a mean-field microkinetic model on rev-vdW-DF2 (worse than guessing on published processes) predicts that two-step thermal ALD of Ru on Ru(10-15) with a Ru(ethylbenzene)(1,3-CHD) half-cycle followed by the H₂ half-cycle (doses: 10 Pa for 2 s then 100 Pa for 10 s, with 5 s purges, PhEt: ethylbenzene, chd: 1,3-cyclohexadiene) (remark: this model missed its lab check; every site acts as a step edge in the model; the precursor already loosens a ligand as it lands; the model has no sink for the precursor's carbon, so any that stays limits growth; no sign that the precursor is stable; the precursor may go on decomposing, so the real window may end far lower; the film may be impure; by-products leave only because the model's crowding weakens their binding) has an upper temperature limit of the ALD window (scanned from 50 to 400 °C) of 50 °C.
a mean-field microkinetic model on RPBE//rev-vdW-DF2 (worse than guessing on published processes) predicts that ABC-type thermal ALD of Rh on Rh(211) (A = Rh(CH₂CHCH₂)(CO)₂, B = O₃, C = H₂) (doses: 10 Pa for 2 s then 100 Pa for 10 s then 100 Pa for 10 s, with 5 s purges) (remark: this model missed its lab check; every site acts as a step edge in the model; the precursor already loosens a ligand as it lands; the model has no sink for the precursor's carbon, so any that stays limits growth; no sign that the precursor is stable; near this end, the outcome rests on a by-product's vapour pressure, which is very unsure) has an upper temperature limit of the ALD window (scanned from 50 to 400 °C) of 400 °C.